Calculated properties

Task: estimate the r2SCAN with a full core hole result for an O atom (neighbours Zn at 1.96 Å (which has 4 O), Zn at 1.99 Å (4 O), In at 2.15 Å (6 O), In at 2.16 Å (6 O)) in amorphous In-Ga-Zn oxide (In:Ga:Zn = 2:1:1) (defect-free, quenched sample 4, rearranged to a lower form, 1 eV broadening, energy scale calibrated to ZnO's measured peak) (remark: not checked against measurements; a learned potential made the glass).
Answer: O K-edge XANES peak height (absolute cross section, peak 1 of 4) 0.93 Mb, O K-edge XAS intensity at the top of peak 2 of 4 (as a cross section) 0.93 Mb, absolute height of the 3rd of 4 oxygen K-edge absorption peaks 0.82 Mb and oxygen K-edge X-ray absorption cross section at peak 4 of 4 0.33 Mb

Q: What does LAK with a full core hole on r2SCAN geometries give for an O atom (neighbours Zn at 1.89 Å (which has 4 O), Ga at 1.97 Å (4 O), In at 2.37 Å (6 O), In at 2.37 Å (6 O); 1.89 Å from the defect) at an O vacancy (charge 0; the missing O was bonded to 1 In and 2 Ga; nearest metals Ga at 1.6 Å, Ga at 1.8 Å, In at 2.3 Å, Zn at 2.9 Å and Zn at 3.0 Å) in amorphous InGaZnO₄ (broadened by 1 eV, energy scale aligned to the experimental peak of ZnO) (remark: not checked against measurements; a learned potential made the glass)?
A: The O K-edge XANES peak height (absolute cross section, peak 1 of 3) is 0.95 Mb, the O K-edge XAS intensity at the top of peak 2 of 3 (as a cross section) is 0.62 Mb and the absolute height of the 3rd of 3 oxygen K-edge absorption peaks is 0.71 Mb.

Q: What does r2SCAN with a full core hole give for an O atom (neighbours In at 2.06 Å (which has 4 O), Ga at 2.14 Å (5 O), In at 2.19 Å (5 O), Zn at 2.28 Å (5 O); 2.59 Å from the defect) at an O vacancy (charge +2; the missing O was bonded to 3 In and 1 Ga; nearest metals In at 2.2 Å, In at 2.4 Å, Ga at 2.6 Å, In at 2.8 Å and In at 3.8 Å) in amorphous multicomponent oxide with In, Ga and Zn cations in a mole ratio of 4:1:1 (broadened by 1 eV, energy scale aligned to the experimental peak of ZnO) (remark: not checked against measurements; a learned potential made the glass)?
A: The O K-edge XANES peak height (absolute cross section, peak 1 of 5) is 0.44 Mb, the O K-edge XAS intensity at the top of peak 2 of 5 (as a cross section) is 0.72 Mb, the absolute height of the 3rd of 5 oxygen K-edge absorption peaks is 0.73 Mb, the oxygen K-edge X-ray absorption cross section at peak 4 of 5 is 0.68 Mb and the oxygen K-edge X-ray absorption cross section at peak 5 of 5 is 0.44 Mb.

Task: estimate the r2SCAN with a full core hole result for an O atom (neighbours Zn at 1.96 Å (which has 4 O), Zn at 1.97 Å (4 O), Zn at 2.01 Å (4 O), In at 2.22 Å (6 O)) in amorphous In-Ga-Zn oxide (In:Ga:Zn = 1:1:4) (defect-free, quenched sample 1, 1 eV broadening, energy scale calibrated to ZnO's measured peak) (remark: not checked against measurements; a learned potential made the glass).
Answer: O K-edge XANES peak height (absolute cross section, peak 1 of 4) 0.77 Mb, O K-edge XAS intensity at the top of peak 2 of 4 (as a cross section) 0.91 Mb, absolute height of the 3rd of 4 oxygen K-edge absorption peaks 0.81 Mb and oxygen K-edge X-ray absorption cross section at peak 4 of 4 0.44 Mb

Q: What does r2SCAN with half a core hole give for an O atom (neighbours Ga at 1.87 Å (which has 4 O), In at 2.17 Å (5 O), In at 2.17 Å (5 O); 2.91 Å from the defect) at an O vacancy (charge +2; the missing O was bonded to 1 In, 1 Ga and 2 Zn; nearest metals Zn at 2.3 Å, In at 2.7 Å, Zn at 2.7 Å, Ga at 2.9 Å and Ga at 3.3 Å) in amorphous multicomponent oxide with In, Ga and Zn cations in a mole ratio of 3:1:2 (broadened by 1 eV, energy scale aligned to the experimental peak of ZnO) (remark: not checked against measurements; a learned potential made the glass)?
A: The O K-edge XANES peak height (absolute cross section, peak 1 of 2) is 1.03 Mb and the O K-edge XAS intensity at the top of peak 2 of 2 (as a cross section) is 1.09 Mb.

Task: estimate the r2SCAN with a full core hole result for an O atom (of a hydroxyl; neighbours Ga at 1.88 Å (which has 4 O), Zn at 2.04 Å (4 O); H at 0.981 Å; 0.98 Å from the defect) at interstitial H (charge +1; as a hydroxyl; nearest metals Ga at 2.3 Å, Zn at 2.4 Å, Ga at 2.7 Å, Zn at 2.9 Å and Ga at 3.6 Å) in amorphous multicomponent oxide with In, Ga and Zn cations in a mole ratio of 1:1:2 (broadened by 1 eV, energy scale aligned to the experimental peak of ZnO) (remark: not checked against measurements; a learned potential made the glass).
Answer: O K-edge XANES peak height (absolute cross section, peak 1 of 2) 1.47 Mb and O K-edge XAS intensity at the top of peak 2 of 2 (as a cross section) 1.12 Mb

Q: What does r2SCAN with a full core hole give for an O atom (of a hydroxyl; neighbours In at 2.13 Å (which has 6 O), In at 2.18 Å (6 O), In at 2.25 Å (6 O); H at 0.975 Å; 0.98 Å from the defect) at interstitial H (charge +1; as a hydroxyl; nearest metals In at 2.4 Å, In at 2.5 Å, In at 2.6 Å, Ga at 3.1 Å and In at 3.1 Å) in amorphous multicomponent oxide with In, Ga and Zn cations in a mole ratio of 3:1:1 (broadened by 1 eV, energy scale aligned to the experimental peak of ZnO) (remark: not checked against measurements; a learned potential made the glass)?
A: The O K-edge XANES peak height (absolute cross section, peak 1 of 2) is 1.69 Mb and the O K-edge XAS intensity at the top of peak 2 of 2 (as a cross section) is 1.20 Mb.

Task: estimate the r2SCAN with a full core hole result for an O atom (neighbours Zn at 1.95 Å (which has 4 O), Zn at 1.98 Å (4 O), In at 2.08 Å (6 O), In at 2.08 Å (6 O)) in non-crystalline In-Zn oxide of metal composition In:Zn = 1:3 (undefected host, quenched structure no. 3, broadening width 1 eV, energies corrected to reproduce the experimental peak in ZnO) (remark: not checked against measurements; a learned potential made the glass).
Answer: oxygen K-shell absorption cross-section σ at the spectrum's only peak 1.27 Mb

Q: What does r2SCAN with a full core hole give for an O atom (neighbours Ga at 1.91 Å (which has 5 O), Zn at 1.94 Å (4 O), In at 2.08 Å (5 O)) in amorphous multicomponent oxide with In, Ga and Zn cations in a mole ratio of 5:1:6 (undefected host, quenched structure no. 2, broadening width 1 eV, energies corrected to reproduce the experimental peak in ZnO) (remark: not checked against measurements; a learned potential made the glass)?
A: The O K-edge XANES peak height (absolute cross section, peak 1 of 3) is 0.89 Mb, the O K-edge XAS intensity at the top of peak 2 of 3 (as a cross section) is 0.81 Mb and the absolute height of the 3rd of 3 oxygen K-edge absorption peaks is 0.36 Mb.

Task: estimate the r2SCAN with half a core hole result for an O atom (of a hydroxyl; neighbours Ga at 1.86 Å (which has 4 O), In at 2.14 Å (5 O); H at 1.038 Å; 1.04 Å from the defect) at interstitial H (charge +1; as a hydroxyl; nearest metals Ga at 2.4 Å, In at 2.7 Å, Ga at 2.8 Å, In at 2.9 Å and In at 3.1 Å) in amorphous In-Ga oxide (In:Ga = 1:1) (1 eV broadening, energy scale calibrated to ZnO's measured peak) (remark: not checked against measurements; a learned potential made the glass; includes a lasting rearrangement of the glass).
Answer: O K-edge XANES peak height (absolute cross section, peak 1 of 2) 0.83 Mb and O K-edge XAS intensity at the top of peak 2 of 2 (as a cross section) 1.50 Mb

Task: estimate the r2SCAN with a full core hole result for an O atom (neighbours In at 2.11 Å (which has 5 O), In at 2.19 Å (6 O), In at 2.24 Å (5 O), In at 2.33 Å (6 O)) in amorphous multicomponent oxide with In, Ga and Zn cations in a mole ratio of 10:1:1 (undefected host, quenched structure no. 1, broadening width 1 eV, energies corrected to reproduce the experimental peak in ZnO) (remark: not checked against measurements; a learned potential made the glass).
Answer: O K-edge XANES peak height (absolute cross section, peak 1 of 2) 0.99 Mb and O K-edge XAS intensity at the top of peak 2 of 2 (as a cross section) 0.83 Mb

Task: estimate the r2SCAN with half a core hole result for an O atom (of a hydroxyl; neighbours Ga at 1.93 Å (which has 4 O), In at 2.28 Å (6 O); H at 1.010 Å; 1.01 Å from the defect) at interstitial H (charge +1; as a hydroxyl; nearest metals Ga at 2.4 Å, In at 2.7 Å, Ga at 2.8 Å, In at 2.8 Å and In at 2.8 Å) in amorphous In-Ga-Zn oxide (In:Ga:Zn = 4:2:3) (1 eV broadening, energy scale calibrated to ZnO's measured peak) (remark: not checked against measurements; a learned potential made the glass).
Answer: O K-edge XANES peak height (absolute cross section, peak 1 of 2) 0.77 Mb and O K-edge XAS intensity at the top of peak 2 of 2 (as a cross section) 1.40 Mb